Relaxed structures from a DFT study of N on O's site next to Nb on Sn's site in SnO2 (P42/mnm)

They can include metastable forms, forms that only their symmetry keeps from distorting, and reference structures, such as a clean host or a free molecule. Many lattices were held, and may come from another functional. Learned potentials proposed many of the starting structures, and made any amorphous part.

A supercell with the defect (1 N, 1 Nb, 47 O and 23 Sn atoms), relaxed in r2SCAN:
72
Lattice="0 0 -9.602 -9.5191 0 3.2007 4.7596 9.5191 0" pbc="T T T"
O -0.934 0.921 -8.018
Sn -2.378 2.378 -8.002
O 0.929 3.837 -7.998
O -0.913 5.692 -8.001
Sn 2.38 7.137 -8.002
O 0.913 8.583 -8.003
Sn -4.762 0.001 -6.403
O -8.053 1.448 -6.436
O -3.303 1.449 -6.404
O -6.223 3.31 -6.389
O -1.449 3.298 -6.395
Sn -4.758 4.758 -6.394
Sn -0.003 4.761 -6.399
O -3.291 6.202 -6.401
O 1.466 6.2 -6.397
O -1.466 8.076 -6.405
O 3.288 8.073 -6.406
Sn 4.751 9.513 -6.406
O -5.666 0.943 -4.798
O -0.964 0.898 -4.789
Sn -7.156 2.361 -4.804
Sn -2.388 2.372 -4.798
O -3.843 3.825 -4.793
O 0.944 3.828 -4.795
O -5.675 5.69 -4.793
O -0.914 5.696 -4.8
Sn -2.381 7.144 -4.803
Sn 2.382 7.14 -4.799
O -3.857 8.569 -4.818
O 0.909 8.582 -4.801
O -3.313 1.457 -3.189
O -1.45 3.305 -3.209
Sn -4.75 4.769 -3.19
Sn 0.001 4.763 -3.201
O -3.285 6.204 -3.205
O 1.462 6.204 -3.2
O -1.478 8.085 -3.194
O 3.28 8.07 -3.191
Sn 0 9.514 -3.198
Sn 4.748 9.509 -3.208
N -8.052 1.452 -3.127
O -6.209 3.321 -3.148
Nb -7.208 2.308 -1.703
O -0.909 0.94 -1.613
O -5.679 0.956 -1.593
Sn -2.375 2.386 -1.601
O -3.819 3.844 -1.597
O 0.916 3.82 -1.608
O -5.661 5.711 -1.595
O -0.914 5.692 -1.599
Sn -2.39 7.131 -1.594
Sn 2.377 7.132 -1.598
O -3.881 8.54 -1.589
O 0.91 8.583 -1.598
O -8.041 1.465 -0.07
Sn -4.754 0.001 0
Sn 0 0.002 -0.009
O -3.299 1.454 -0.005
O -6.226 3.309 -0.024
O -1.452 3.307 0.003
Sn -4.772 4.743 0.006
Sn 0.002 4.757 0
O -3.293 6.189 0.01
O 1.461 6.204 0.002
O -1.47 8.081 -0.005
O 3.292 8.072 -0.005
O -5.681 0.932 1.592
Sn -7.116 2.402 1.579
O -3.839 3.822 1.61
O -5.677 5.689 1.61
Sn -2.382 7.136 1.598
O -3.841 8.591 1.588

A supercell with the defect (1 N, 1 Nb, 47 O and 23 Sn atoms), relaxed in HSE06:
72
Lattice="0 0 -9.602 -9.5191 0 3.2007 4.7596 9.5191 0" pbc="T T T"
O -0.931 0.92 -8.018
Sn -2.379 2.378 -8.002
O 0.928 3.838 -7.998
O -0.913 5.688 -8.001
Sn 2.38 7.138 -8.002
O 0.913 8.588 -8.002
Sn -4.762 0 -6.403
O -8.051 1.451 -6.436
O -3.302 1.451 -6.403
O -6.224 3.308 -6.389
O -1.452 3.296 -6.395
Sn -4.758 4.758 -6.393
Sn -0.002 4.76 -6.399
O -3.29 6.205 -6.4
O 1.466 6.204 -6.397
O -1.466 8.071 -6.405
O 3.288 8.07 -6.405
Sn 4.752 9.513 -6.405
O -5.667 0.938 -4.8
O -0.961 0.897 -4.789
Sn -7.156 2.361 -4.806
Sn -2.388 2.372 -4.798
O -3.844 3.827 -4.792
O 0.944 3.827 -4.796
O -5.675 5.687 -4.793
O -0.912 5.69 -4.801
Sn -2.38 7.144 -4.802
Sn 2.382 7.139 -4.799
O -3.854 8.576 -4.816
O 0.909 8.586 -4.8
O -3.311 1.458 -3.19
O -1.453 3.303 -3.209
Sn -4.75 4.768 -3.189
Sn 0.002 4.762 -3.201
O -3.285 6.207 -3.204
O 1.463 6.207 -3.199
O -1.477 8.08 -3.195
O 3.279 8.067 -3.191
Sn 0 9.514 -3.198
Sn 4.748 9.508 -3.208
N -8.05 1.456 -3.124
O -6.212 3.318 -3.146
Nb -7.212 2.304 -1.708
O -0.908 0.937 -1.614
O -5.683 0.954 -1.596
Sn -2.375 2.386 -1.601
O -3.821 3.846 -1.596
O 0.915 3.823 -1.607
O -5.662 5.707 -1.595
O -0.914 5.688 -1.6
Sn -2.39 7.13 -1.594
Sn 2.376 7.133 -1.597
O -3.878 8.546 -1.588
O 0.909 8.588 -1.597
O -8.038 1.468 -0.076
Sn -4.756 0.002 0
Sn 0.001 0.002 -0.009
O -3.298 1.456 -0.005
O -6.226 3.307 -0.021
O -1.454 3.304 0.002
Sn -4.774 4.742 0.006
Sn 0.002 4.757 0
O -3.293 6.193 0.01
O 1.462 6.207 0.003
O -1.47 8.076 -0.004
O 3.291 8.069 -0.005
O -5.681 0.928 1.592
Sn -7.114 2.404 1.578
O -3.84 3.826 1.612
O -5.677 5.686 1.61
Sn -2.383 7.135 1.598
O -3.841 8.595 1.588

A supercell with the defect (1 N, 1 Nb, 47 O and 23 Sn atoms), relaxed in PBEsol:
72
Lattice="0 0 -9.602 -9.5191 0 3.2007 4.7596 9.5191 0" pbc="T T T"
O -0.929 0.925 -8.02
Sn -2.378 2.377 -8.002
O 0.926 3.832 -7.995
O -0.903 5.697 -7.999
Sn 2.381 7.139 -8.002
O 0.904 8.579 -8.003
Sn -4.763 0.002 -6.403
O -8.046 1.441 -6.437
O -3.299 1.444 -6.404
O -6.234 3.314 -6.384
O -1.455 3.301 -6.394
Sn -4.76 4.755 -6.393
Sn -0.001 4.76 -6.396
O -3.283 6.194 -6.402
O 1.476 6.195 -6.396
O -1.473 8.081 -6.405
O 3.28 8.083 -6.407
Sn 4.756 9.515 -6.407
O -0.962 0.898 -4.79
O -5.658 0.951 -4.796
Sn -7.163 2.354 -4.797
Sn -2.389 2.37 -4.798
O -3.852 3.818 -4.792
O 0.943 3.82 -4.795
O -5.668 5.697 -4.792
O -0.905 5.702 -4.8
Sn -2.381 7.145 -4.804
Sn 2.385 7.144 -4.799
O -3.865 8.561 -4.82
O 0.9 8.577 -4.8
O -3.309 1.454 -3.188
O -1.454 3.309 -3.211
Sn -4.749 4.77 -3.19
Sn 0.003 4.763 -3.202
O -3.272 6.195 -3.206
O 1.473 6.198 -3.202
O -1.49 8.094 -3.193
O 3.271 8.079 -3.189
Sn -0.002 9.515 -3.195
Sn 4.752 9.511 -3.21
N -8.048 1.445 -3.122
O -6.215 3.326 -3.135
Nb -7.2 2.314 -1.699
O -0.898 0.949 -1.615
O -5.678 0.965 -1.593
Sn -2.373 2.388 -1.602
O -3.823 3.841 -1.596
O 0.91 3.814 -1.609
O -5.649 5.722 -1.594
O -0.903 5.699 -1.599
Sn -2.39 7.129 -1.594
Sn 2.376 7.132 -1.598
O -3.895 8.526 -1.59
O 0.901 8.576 -1.598
O -8.03 1.465 -0.079
Sn -4.755 0.002 -0.002
Sn 0 0.001 -0.011
O -3.293 1.45 -0.008
O -6.237 3.31 -0.036
O -1.457 3.312 0.003
Sn -4.774 4.741 0.005
Sn 0.004 4.756 0.001
O -3.282 6.179 0.01
O 1.469 6.198 0.003
O -1.479 8.088 -0.005
O 3.284 8.077 -0.006
O -5.676 0.938 1.59
Sn -7.115 2.403 1.581
O -3.852 3.812 1.61
O -5.672 5.69 1.609
Sn -2.382 7.134 1.597
O -3.846 8.586 1.586

A supercell with the defect (1 N, 1 Nb, 47 O and 23 Sn atoms), relaxed in RPBE:
72
Lattice="0 0 -9.602 -9.5191 0 3.2007 4.7596 9.5191 0" pbc="T T T"
O -0.91 0.946 -8.018
Sn -2.377 2.377 -8.002
O 0.913 3.814 -7.995
O -0.886 5.719 -7.999
Sn 2.381 7.138 -8.002
O 0.888 8.556 -8.003
Sn -4.763 0.001 -6.403
O -8.03 1.421 -6.437
O -3.283 1.424 -6.405
O -6.248 3.333 -6.385
O -1.468 3.32 -6.394
Sn -4.759 4.755 -6.393
Sn -0.001 4.761 -6.396
O -3.265 6.171 -6.401
O 1.493 6.174 -6.396
O -1.49 8.102 -6.405
O 3.264 8.104 -6.407
Sn 4.757 9.514 -6.407
O -0.946 0.917 -4.79
O -5.643 0.97 -4.796
Sn -7.163 2.353 -4.798
Sn -2.389 2.369 -4.798
O -3.866 3.797 -4.792
O 0.933 3.804 -4.795
O -5.652 5.716 -4.793
O -0.888 5.723 -4.799
Sn -2.38 7.145 -4.803
Sn 2.386 7.144 -4.799
O -3.881 8.54 -4.82
O 0.883 8.555 -4.8
O -3.295 1.434 -3.187
O -1.466 3.327 -3.212
Sn -4.75 4.768 -3.19
Sn 0.004 4.764 -3.201
O -3.256 6.173 -3.206
O 1.491 6.177 -3.202
O -1.507 8.115 -3.193
O 3.255 8.102 -3.189
Sn -0.002 9.514 -3.196
Sn 4.753 9.511 -3.209
N -8.036 1.428 -3.124
O -6.228 3.34 -3.138
Nb -7.204 2.309 -1.702
O -5.662 0.985 -1.592
O -0.882 0.968 -1.615
Sn -2.371 2.388 -1.602
O -3.835 3.824 -1.597
O 0.896 3.794 -1.608
O -5.633 5.742 -1.594
O -0.887 5.72 -1.598
Sn -2.39 7.128 -1.593
Sn 2.377 7.132 -1.598
O -3.91 8.506 -1.59
O 0.883 8.553 -1.598
O -8.02 1.446 -0.075
Sn -4.754 0.001 -0.001
Sn 0 0.002 -0.011
O -3.277 1.429 -0.007
O -6.25 3.327 -0.039
O -1.47 3.331 0.004
Sn -4.774 4.741 0.005
Sn 0.005 4.756 0.001
O -3.266 6.157 0.011
O 1.487 6.177 0.002
O -1.497 8.11 -0.005
O 3.268 8.099 -0.006
O -5.661 0.956 1.591
Sn -7.114 2.404 1.579
O -3.866 3.791 1.609
O -5.655 5.712 1.609
Sn -2.382 7.134 1.597
O -3.862 8.564 1.587
